First-principles data

Formula; System; Method; ⁶⁹Ga quadrupolar coupling constant CQ [MHz]; Spin density integrated over the atom's Voronoi cell [electrons]
wurtzite gallium nitride; pair made of a N vacancy defect and In replacing Ga, charge +2, spin 1/2, about Cs symmetry, nucleus: Ga with 4 N at 1.92 to 1.99 Å, 6.33 Å from the atom with the most spin, mean of 2 alike; PBEsol on HSE06 geometries; 14.3; 0.003